Simulation summary

At the PBEsol at r²SCAN's lattice level, a H interstitial defect (Hᵢ) in Cu₂O (Pn3̄m) (q = +1, point group Cs) (remark: the structure may be metastable in r2SCAN) shows a bond length r(H–O) in the defect centre of 0.994 Å and a H···O distance from the defect H atom to the nearest acceptor it points toward of 2.34 Å.
According to rev-vdW-DF2, the dissociation of adsorbed MoO₂I₂ into adsorbed MoO₂I and I on Zn-precovered Mo(110) (14.3 Zn atoms per nm²) (periodic surface cell of 1.12 square nanometres) (remark: this method missed its lab check on clean surfaces' barriers) has a saddle-point energy with respect to the gaseous reactant of -1.59 eV and a transition-state energy relative to that on the clean surface, both referenced to the gas phase of 4.34 eV.
According to HISS, V_O near the a-ZrO₂/a-Al₂O₃ interface (z = 0.6 Å into a-ZrO₂ (z = 0 at interface 1), bonding neighbors: 3 Zr) (remark: one site in one model; shallow levels aren't counted; a lower structure may be missing) has a stable charge state q at E_F = E_V (amorphous ZrO₂) of 2 e and an equilibrium defect charge in the n-type limit, E_F = E_C of amorphous ZrO₂ of 0.00 e.
According to r²SCAN with HSE06 band edges, Pb incorporated on the Zn sublattice (Pb_Zn) in MgZn₇Se₈ (F4̄3m) (atomically ordered alloy, substitution at the 4b Wyckoff site, 4 neighbouring Se atoms, average site–Se distance 2.47 Å) has an E_ZPL (electron capture, initial charge +1) of 1.51 eV, a relaxation energy for electron capture in charge state +1 of 0.26 eV, an avg. phonon energy (e⁻ capture at q = +1) of 22 meV, a S (Huang–Rhys, lower bound) for e⁻ capture at q = +1 of 11.9, a classical ΔE_b for nonradiative electron capture at charge +1 of 1.48 eV and a photoluminescence linewidth at room temperature for recombination of a conduction-band electron with the defect in charge state +1 of 0.28 eV.
According to harmonic transition-state theory on optB88-vdW//rev-vdW-DF2, the reaction RuOF4* → RuOF3* + F* on Ru(0001) precovered with 5.9 CH3 per nm² (1.02 nm² cell) (remark: the same calculation in rev-vdW-DF2 missed its lab check on clean surfaces' barriers; the saddle has no imaginary mode on a rigid slab; may be too fast, as any rise to the separated fragments isn't counted) has a base-10 logarithm of the forward reaction rate constant in s⁻¹ at 200 °C of 9.3, a base-10 logarithm of the forward reaction rate constant in s⁻¹ at 300 °C of 10.0 and a base-10 logarithm of the forward reaction rate constant in s⁻¹ at 400 °C of 10.5.
According to HSE06 hybrid DFT, V_O near the SiO₂/Si(110) interface (z = 3.4 Å into a-SiO₂ (z = 0 at interface 2), bonding neighbors: 2 Si) (remark: one site in one model; a metastable level; the carrier is trapped on other atoms nearby; its rebonding leaves an atom further out short of a bond; this method missed its lab check) has an E(+2/+1) − E_V, with E_V of Si of 0.42 eV, a trap level depth E_c − E_t for the +2/+1 transition, relative to E_c of silicon of 0.71 eV, an E_t − E_v (+2/+1), a-SiO₂ of 4.02 eV and a depth of the (+2/+1) defect level below the conduction band edge of amorphous SiO₂ of 3.46 eV.
At the rev-vdW-DF2 level, Nb in place of one Ir atom 1.8 Å below the Ir(100) surface (remark: this method missed its lab check on pure metals; the real surface reconstructs, unlike this one) shows a substitution energy of Nb for Ir relative to bulk Nb and bulk Ir of -2.26 eV and an energy of the impurity at this site relative to the same kind of site 3.8 Å deep (negative means more stable here) of -0.50 eV.
At the r2SCAN meta-GGA level, In on Ga's site next to Si on Ga's site in beta-Ga2O3 (C2/m) (charge +1, at a 6-fold site of Ga and a 4-fold site of Ga, C1 symmetry, local vibrational mode: the highest of 4, mainly a stretch of O-Si) (remark: its lab check passed, but had no case like this) shows an ω_harm of 909 cm^-1, a harmonic wavenumber for ²⁸Si → ³⁰Si isotopic substitution at the Si atom of the defect of 898 cm^-1 and a harmonic wavenumber after ¹⁶O → ¹⁸O isotopic substitution of one oxygen atom 1.64 Å from the defect's silicon of 886 cm^-1.
According to LDA + Kubo-Greenwood on PBEsol geometries, Al lattice sites left vacant at random in Zr₃Al (Pm3̄m) (Al-site fraction 23%, overall site fraction 5.8/100, no phonons, direction-averaged) (remark: the extrapolation to zero broadening is over 20% unsure; may be somewhat high, as the method gives the perfect crystal a resistivity too) has a ρ_res of 50.8 μΩ·cm and a residual resistivity per unit defect concentration of 8.8 μΩ cm per % of sites.
According to r²SCAN ΔSCF on HSE06 geometries, an O atom (bonded to 3 Si at 1.75 to 1.87 Å; 1.7 Å from the defect's centre; 4.4 Å into the amorphous SiO2 from the interface) at an O vacancy (charge +2; 5.7 Å into the amorphous SiO2 from the interface) in a stack of o-Hf₀.₅Zr₀.₅O₂(100) on a-SiO₂ (remark: atoms' shifts narrowly missed their lab check; one small model of the interface; the alloy is an ordered stand-in; includes a wider rearrangement of the stack; includes this model's interface dipole) has an O 1s CLS referenced to the mean line inside the orthorhombic Hf₀.₅Zr₀.₅O₂ without the defect of 4.41 eV.
At the PBEsol on HSE06 geometries level, Cl on C's site next to Ga on Si's site in 4H-SiC (P63mc) (4H polytype, charge +1, spin 1/2, on the hexagonal site of C and the hexagonal site of Si, about Cs symmetry, nucleus: Ga with 3 C at 1.93 Å and 1 Cl at 2.36 Å, part of the defect, 3.9 Å from the atom with the most spin) (remark: rough, as it's sensitive to the k-mesh; the isotropic part lacks core polarization) shows an isotropic hyperfine parameter a(⁶⁹Ga) of 8.91 MHz and a b(⁶⁹Ga) (axial hf term, A∥ = a + 2b) of 0.14 MHz.
According to HSE06-D3(BJ)//r²SCAN+rVV10, the etch step (*Ge)(*GeH)2Ge• + PF5(g) → (*Ge)(*GeH)2GeF + PF4(g) (the dangling bond taking F from PF5) on Ge(110) surface with each topmost Ge atom bonded to one H atom (lateral cell size: 1.36 nm²) (remark: this method missed its lab check on barriers; semilocal DFT tends to lower or remove radicals' barriers) has an energy of the transition state with respect to the infinitely separated reactants of 0.65 eV and a reverse barrier height measured from the adsorbed product state of 0.28 eV.
According to DFT (PBEsol), the band of the symmetric C-H stretch of CH3 bonded to Al and Rh (one mode per cell) at the reacting site after the step AlMe3 → AlMe2* + Me* on bare Rh(111) (1.0 nm² cell) (remark: such values missed their lab check in r2SCAN+rVV10; the product may have lower forms) has a harmonic vibrational wavenumber ν̃ of 2845 cm^-1.
According to RPBE//rev-vdW-DF2, the surface reaction SiH₂I₂_ad → SiHI₂_ad + H_ad on Si-terminated WSi₂(112) (tetragonal phase) in the presence of 12.9 coadsorbed O per nm² (periodic surface cell of 1.24 square nanometres) (remark: the surface itself rearranges; it may split as it lands; may include a further rebuilding of the surface; the reactant is unbound in this method, so this means little) has a reaction barrier measured from the adsorbed reactant of 1.35 eV.
According to r2SCAN meta-GGA, a Zn atom (bonded to 3 O; to 4 O without the defect; 1.89 Å from the defect) at an O vacancy holding one H (charge -1; as H on metal; the missing O was bonded to 1 Ga and 3 Zn; nearest metals Zn at 1.8 Å, Zn at 1.9 Å, Zn at 1.9 Å, Ga at 2.3 Å and Zn at 3.2 Å) in Ga-Zn-O in the amorphous phase (Ga:Zn at. ratio 1:2) (remark: not checked against measurements; a learned potential made the glass; metals trap two of the electrons, and in HSE06 such forms are almost never as stable as charge +1; without the cell's charged background, about 0.2 eV higher per unit of positive charge; with the core hole its sign may differ) has an initial-state Zn 1s core-level binding energy shift relative to the Zn average in the defect-free film of 0.12 eV and an initial-state Zn 1s core-level binding energy shift relative to the same atom in the defect-free structure of 0.48 eV.
At the RPBE on r²SCAN geometries level, Mg at an Ti site in a-Ru₅₀Ti₅₀ (site-averaged) (remark: the same calculation in r2SCAN missed its lab check; a learned potential made the glass; only 1 site gave a value; sites were chosen for an easy hop of the host's atom) shows a Q − Q_self for the vacancy hop, with Ti as the self-diffusing atom (barrier difference less binding) of -0.60 eV.